Rb2MgO2 (Ibam)
functional: SevenNet-0 (machine-learned potential)
remark: without LO-TO splitting
top zone-centre optical mode: 505 cm^-1

Ti2MoPd (Fm-3m)
functional: PET-OMAD-S (machine-learned potential)
remark: without LO-TO splitting
top zone-centre optical mode: 241 cm^-1

Ga5N3As2 (R3m), on the lattice of Ga5N3P2
functional: PET-OMat-S (machine-learned potential)
remark: without LO-TO splitting
top zone-centre optical mode: 643 cm^-1

ZrTiSi2 (Pmc21)
functional: SevenNet-l3i5 (machine-learned potential)
remark: without LO-TO splitting
top zone-centre optical mode: 417 cm^-1

Ti2TaC3 (P-3m1)
functional: PET-OMat-S (machine-learned potential)
remark: without LO-TO splitting
top zone-centre optical mode: 657 cm^-1

BiGaF6 (R-3)
functional: DFT (PBEsol)
remark: without LO-TO splitting
top zone-centre optical mode: 573 cm^-1

Sc4In3N7 (R-3m)
functional: DFT (PBEsol)
remark: without LO-TO splitting
top zone-centre optical mode: 627 cm^-1

SrCuAsF (P4/nmm), shear strain of +1.12% between the [100] and [001] directions
functional: HSE06 hybrid DFT
remark: without LO-TO splitting
top zone-centre optical mode: 284 cm^-1